First-principles data

crystal; space group; case; functional; remark; result
V_O near the a-HfO2/a-In3GaZn2O8 interface; -; mixed Ga/In/Zn coordination (1/2/1), 6.4 Å inside a-In3GaZn2O8 from interface 1; TASK; "one site in one model; the glass itself may hold the carrier; a lower structure may be missing; the same calculation in HSE06 missed its lab check"; +2/0 CTL referenced to the VBM of amorphous In3GaZn2O8 1.86 eV
gas-phase reaction Hf(CH3O)(MeCp)2(CH3) + B(OH)(OSiH3)2 → Hf(OB(OSiH3)2)(CH3O)(MeCp)(CH3) + MeCpH; -; "second reactant: a molecular model of boron's hydroxyl; surface modeled: silica; MeCpH: 1-methylcyclopentadiene"; transition-state theory with Eckart tunneling on PW6B95-D3(BJ)//ωB97X-D3(BJ); "not checked against measurements; part of the path wasn't followed, so the barrier may be higher"; "log10 of the bimolecular rate constant in cm³/(molecule·s) at 100 °C (high-pressure limit) -26.4; log10 of the bimolecular rate constant in cm³/(molecule·s) at 200 °C (high-pressure limit) -24.5; log10 of the bimolecular rate constant in cm³/(molecule·s) at 300 °C (high-pressure limit) -23.2; log10 of the bimolecular rate constant in cm³/(molecule·s) at 400 °C (high-pressure limit) -22.2"
free-standing (111) slab of nonpolar orthorhombic (Pbcn) Hf0.5Zr0.5O2 with 5 cation layers; -; +1.5% equibiaxial strain, adsorbate-free, plane-by-plane Hf/Zr alternation, hkl relative to a 4.9 × 5.7 × 5.2 Å cell; r2SCAN+rVV10; "the same calculation in HSE06 missed its lab check; the k-mesh can miss a band edge"; "E_vac − E_VBM(bulk) on the side with the higher vacuum level 7.68 eV; ionization energy (IE) from the bulk VBM to the lower of the two faces' vacuum levels 7.57 eV"
loss of CO from FeBr2(CO)2 to give FeBr2(CO) in the gas phase; -; -; r2SCAN-D4//ωB97X-D3(BJ); not checked against measurements; BDE at 0 K 0.83 eV
polar orthorhombic (space group No. 29) ZrO2 co-substituted with Gd (6.25% of cation sites) and Ge (3.12% of cation sites) plus compensating O-site vacancies (1.56% of O sites); -; zero stress, single Zr29Gd2GeO63 SQS, homogeneous polarization switching via the tetragonal phase; r2SCAN+rVV10; "this method missed its lab check; probably an upper bound; real films switch at far lower fields"; "forward intrinsic coercive field (maximum-slope estimate from the switching path) 9.1 MV/cm; intrinsic coercive field for backward switching, from the steepest slope of the energy path 6.2 MV/cm"
reaction Mo(N(CH3)2)4(g) + 8/3 NH3(g) → Mo(s) + 10/3 N2(g) + 8 CH4(g); -; -; optB88-vdW//rev-vdW-DF2; this method missed its lab check, putting depositions too far uphill; "electronic contribution to the reaction energy -3.68 eV; reaction free energy at 200 °C with each gas at 1 bar -9.40 eV; reaction free energy at 300 °C with each gas at 1 bar -10.44 eV; reaction free energy at 400 °C with each gas at 1 bar -11.47 eV"
clean RuAl(110); -; "surface Al atom (bonded to 6 Ru and 3 Al, and to F of the adsorbate; level with the adsorbate-free surface's top heavy atom) beside reacted SiF4 (split into F3Si (on Ru) and F (on Al and Ru)), adsorption density 1.00 nm⁻²"; PBEsol ΔSCF on r2SCAN+rVV10 geometries; "its lab check passed, but had no case like this; its calibration, in a metal, may not carry over; other products may be lower"; Al 2p3/2 core-level binding energy relative to EF (calibrated against one experimental peak) 72.41 eV
BaRu4Sb12; Im-3; r2SCAN structure; r2SCAN+SOC; -; "ballistic conductance per unit area across the (001) plane 0.114 ×10¹⁵ S/m²; ballistic conductance per unit area across the (110) plane 0.119 ×10¹⁵ S/m²; ballistic conductance per unit area across the (111) plane 0.121 ×10¹⁵ S/m²"
4H-polytype SiC, (000-1) surface with bilayer steps, remaining dangling bonds terminated by H; -; reaction F* + H* → HF(g) (recombinative desorption) at an atom of a step's edge and a top atom bonded to it (Si-F and C-H), lateral cell area of 2.62 nm²; r2SCAN+rVV10; the saddle may be that of another motion; ΔZPE‡ -0.08 eV
InGaZnO4 (amorphous); -; "Ga atom (neighbours O at 1.79, 1.85 and 1.86 Å; H at 1.61 Å; nearest metal Zn at 2.97 Å; 1.61 Å from the defect) at an O vacancy holding one H (charge +1; as H on metal; the missing O was bonded to 2 Ga and 1 Zn; nearest metals Ga at 1.8 Å, Zn at 2.0 Å, Ga at 2.8 Å, In at 2.9 Å and In at 3.4 Å)"; r2SCAN ΔSCF; "not checked against measurements; a learned potential made the glass; includes a lasting rearrangement of the glass; without the cell's charged background, about 0.2 eV higher per unit of positive charge"; gallium 2p core-level binding energy minus its mean value in the film without defects -0.10 eV
In-Zn-O in the amorphous phase (In:Zn at. ratio 2:1); -; "O atom (bonded to 3 In and 1 Zn; 3.54 Å from the defect) at interstitial H (charge +1; as a hydroxyl; nearest metals Zn at 2.3 Å, In at 2.6 Å, In at 2.7 Å, In at 2.8 Å and In at 2.8 Å)"; HSE06 on r2SCAN geometries; "such values missed their lab check; a learned potential made the glass"; ¹⁷O NMR quadrupolar coupling parameter C_Q -3.62 MHz
CHCHCCHCHCHC/Pt(111) adsorption system; -; -; r2SCAN+rVV10//rev-vdW-DF2; the same calculation in rev-vdW-DF2 missed its lab check; formation energy (reference species: CH4(g), H2(g)) 7.15 eV
monoclinic HfO2; P21/c; vanadium (V, which isn't a vacancy) on Hf's site, net spin 0 μB at charge +1 and 1 μB at charge 0; HISS; such values missed their lab check; PL FWHM (0 K, electron capture, initial charge +1) 0.57 eV
amorphous Si3N4 with 4.3 NH2 and 4.3 NH per nm²; -; "reaction N-[C2H6ClSi]* + MoO2Cl2 → N-MoOCl2(O[C2H6ClSi])* at a full inhibitor layer of dichlorodimethylsilane (bound by SiMe2Cl2 + H* → SiC2H6Cl* + HCl; 2.6 per nm²), 1.16 nm² cell"; rev-vdW-DF2//r2SCAN+rVV10; "not checked against measurements; its edge-sharing tetrahedra may be unusually reactive; one patch of a glass that a learned potential made; the slab has a lower form"; reaction energy from the separated reactants to the adsorbed products -0.44 eV
gas-phase dissociation InOF⁺ → InO⁺ (as loosely held pieces) + F; -; -; ωB97M-V//ωB97X-D3(BJ); not checked against measurements; ΔE_diss(0 K) 3.11 eV
AlN (wurtzite), Mg content 16.7% and Ta content 8.33% of cation sites; -; (0001) growth plane, 0% biaxial strain, one quasi-random Al36Mg8Ta4N48 simulation cell, free of domain walls; LDA; not checked against measurements; "elastic constant C11 331 GPa; elastic constant C12 138 GPa; elastic constant C13 118 GPa; elastic constant C33 270 GPa; elastic constant C44 99 GPa"
adsorbed HCl on Si-terminated C54-TiSi2(111); -; -; RPBE//rev-vdW-DF2; the same calculation in rev-vdW-DF2 missed its lab check; E_ads (negative if bound) 0.03 eV
Al-terminated C2/m CuAl(001) with one adsorbed F atom per cell; -; cut with its top layer 0.22 Å above the next (Al) layer, termination variant 1, 146 Å² surface cell, cell with β = 125°; PBEsol + Boltzmann transport; "the same calculation in r2SCAN missed its lab check on pure metals; the bare face reconstructs in this cell"; "diffuse scattering fraction 1 - p (0 for specular scattering) 0.582; surface-scattering contribution to the resistivity–thickness product per surface, thick-film limit, averaged over current directions 13.49 μΩ cm nm; excess resistivity × film thickness per surface, thick-film limit, for current flow along [010] 9.82 μΩ cm nm; excess resistivity × film thickness per surface, thick-film limit, for current flow along [100] 17.14 μΩ cm nm; per-defect diffuse scattering cross section 3.4 Å²; added resistivity × thickness versus the clean surface, scaled to one defect per nm² 0.80 μΩ cm nm"
an extra Li atom in hydrogenated amorphous silicon carbonitride (SiCN:H) with 39% H; -; mean over cells' lowest sites; PBEsol on r2SCAN geometries; "not checked against measurements; the glass is a bond-switching model; charge or spin leaves the guest in some cells"; (+/0) level relative to the valence band maximum 2.67 eV
gas-phase ligand-exchange TS for AlF3 + SiH2Cl2 → AlHF2 + SiHCl2F; -; via the spin-singlet route; ωB97X-D3(BJ); -; "length of the forming Si–F bond 1.87 Å; Mayer's bond order for the nascent silicon-fluorine bond 0.54"
amorphous Al2O3 with 7.2 OH per nm²; -; "reaction Mo(cht)(CO)3 → Mo(cht)(CO)2* + CO (Mo(cht)(CO)3 = tricarbonyl(cycloheptatriene)molybdenum) at a full inhibitor layer of ethanol (bound by EtOH + OH* → C2H5O* + H2O; 5.4 per nm²), less one molecule per cell,, 1.11 nm² cell"; rev-vdW-DF2//r2SCAN+rVV10; "not checked against measurements; a spectator ligand has slipped on or left its metal; one patch of a glass that a learned potential made; the separated products may be too high; the slab has a lower form"; overall energy change of reaction from isolated reactants to isolated products 1.86 eV
Ba; Im-3m; r2SCAN structure; GGA-PBEsol; the structure isn't fully relaxed; "ballistic conductance per unit area across the (001) plane 0.267 ×10¹⁵ S/m²; ballistic conductance per unit area across the (110) plane 0.275 ×10¹⁵ S/m²; ballistic conductance per unit area across the (111) plane 0.277 ×10¹⁵ S/m²"
amorphous 10:1:1 indium-gallium-zinc oxide; -; "O atom (of a hydroxyl; neighbours Ga at 1.95 Å (which has 4 O), In at 2.40 Å (6 O), In at 2.58 Å (6 O); H at 0.989 Å; 0.99 Å from the defect) at interstitial H (charge -1; as a hydroxyl; nearest metals Ga at 2.4 Å, In at 2.8 Å, In at 3.0 Å, In at 3.1 Å and In at 3.1 Å)"; HSE06 on r2SCAN geometries; "such values missed their lab check; a learned potential made the glass; metals trap two of the electrons, and in HSE06 such forms are almost never as stable as charge +1; includes a lasting rearrangement of the glass"; "¹⁷O NMR quadrupolar coupling parameter C_Q 6.59 MHz; electric field gradient asymmetry parameter 0.70"
single Al atom on suspended 1H-MoS2 monolayer with a nearest opposite-face pair of S vacancies at 2% biaxial tension; -; -; HSE06+rVV10 on r2SCAN+rVV10 geometries; "not checked against measurements; a trap on the path costs more to leave"; energy barrier for passing through the monolayer from the landing site 1.17 eV